DFT results

- H_i in amorphous InGaZnO4 generated with a cooling rate of 3 K/ps, 3 sites averaged, local shell In1Ga1: HSE06 (remark: a learned potential made the glass; not checked against measurements; in r2SCAN it would probably ionise first at some sites; a larger cell would probably lower r2SCAN's barrier at most sites) easiest single-hop barrier for conversion of metal-bound hydrogen to hydroxyl, charge state -1 0.88 eV
- the reaction BHCl2* → BCl2* + H* on Mo(321): RPBE//rev-vdW-DF2 (remark: a reactant or product has no intact minimum) ETS − EIS, with the adsorbed reactant as initial state 0.36 eV, energy of the activated complex relative to the reactant in the gas phase -1.05 eV
- α-cristobalite SiO2(101) with 4.9 single silanols per nm², band of the Hf-Cl stretch of Cl bonded to Hf (one mode per cell) at the reacting site after the step O-HfCl3* + H2O → O-HfCl2(OH)* + HCl (earlier: HfCl4 binds at O-H and loses Cl as HCl), 1.6 nm² cell: r²SCAN+rVV10 (remark: not checked against measurements; the product may have lower forms; less sure, as it couples to atoms that were held) infrared band strength per cell for out-of-plane polarisation 38 km/mol
- Ru(0001) (clean surface), tetrakis(ethylmethylamido)hafnium adsorbed on a full inhibitor layer of bis(dimethylamino)dimethylsilane (bound by SiMe2(NMe2)2 → SiC6H17N2* + ½ H2; 1.9 per nm²), less one molecule per cell,, A = 1.57 nm² per cell: rev-vdW-DF2//r²SCAN+rVV10 (remark: not checked against measurements) adsorption energy for molecular (undissociated) adsorption, negative if favorable -1.18 eV